Simulation summary

decomposition of adsorbed CC(O)CC(O)O to adsorbed OC(O)CCO and adsorbed atomic carbon on the Ir(100) surface | harmonic transition-state theory on RPBE//rev-vdW-DF2 | 200 °C forward rate constant, log10(k/s⁻¹) 3.1 | 300 °C forward rate constant, log10(k/s⁻¹) 5.0 | 400 °C forward rate constant, log10(k/s⁻¹) 6.3 | log10 of the site-normalized backward rate constant in s⁻¹ at unit coverages, 300 °C 1.3
CH$_3$CH$_2$OH* dissociation into CH$_3$CHOH* + H* on the Rh(111) surface at an acac coverage of 1.9 nm⁻², 1.57 nm² cell, acac: acetylacetonate | harmonic transition-state theory on r2SCAN+rVV10//rev-vdW-DF2 (remark: the same calculation in rev-vdW-DF2 missed its lab check on clean surfaces' barriers; the slab's lower magnetic state isn't used) | 200 °C forward rate constant, log10(k/s⁻¹) 4.8 | 300 °C forward rate constant, log10(k/s⁻¹) 6.2 | 400 °C forward rate constant, log10(k/s⁻¹) 7.2 | log10 of the site-normalized backward rate constant in s⁻¹ at unit coverages, 300 °C 7.5
dissociation of adsorbed MoCl$_5$ into adsorbed MoCl$_4$ and Cl on Al-precovered Mo(110) (14.3 Al atoms per nm²), simulation cell of 1.12 nm² in the surface plane | harmonic transition-state theory on optB88-vdW//rev-vdW-DF2 (remark: the same calculation in rev-vdW-DF2 missed its lab check on clean surfaces' barriers; it may split as it lands; may be too fast, as any rise to the separated fragments isn't counted) | 200 °C forward rate constant, log10(k/s⁻¹) 12.2 | 300 °C forward rate constant, log10(k/s⁻¹) 12.3 | 400 °C forward rate constant, log10(k/s⁻¹) 12.3